[PBEsol] Ti6C3N2 in C2/m, #12: computed band gap = 0.00 eV